Crystal; Space group; Functional; Result
Zr2Mn2Sn; Cmmm; r²SCAN; ρλ figure of merit along the worst transport axis 32.0 ×10⁻¹⁶ Ω m²
Sc3Co7Zn2; R-3m; r²SCAN; "ρλ figure of merit along the worst transport axis 16.4 ×10⁻¹⁶ Ω m²; current spin polarization 46 %"
LaYPtCu; Amm2; r²SCAN; ρλ figure of merit along the worst transport axis 18.9 ×10⁻¹⁶ Ω m²
Ta2VMn3; P63/mmc; r²SCAN; ρλ figure of merit along the worst transport axis 31.7 ×10⁻¹⁶ Ω m²
MnNiP2; Pmc2_1; r²SCAN; ρλ figure of merit along the worst transport axis 64.5 ×10⁻¹⁶ Ω m²
NdNiO3; Pnma; r2SCAN+U; "ρλ figure of merit along the worst transport axis 38.2 ×10⁻¹⁶ Ω m²; current spin polarization 100 %"
SrOs2O8; C2/m; r2SCAN+rVV10; "ρλ figure of merit along the worst transport axis 74.4 ×10⁻¹⁶ Ω m²; current spin polarization 100 %"
SrCu12; I4/mmm; r²SCAN; ρλ figure of merit along the worst transport axis 16.1 ×10⁻¹⁶ Ω m²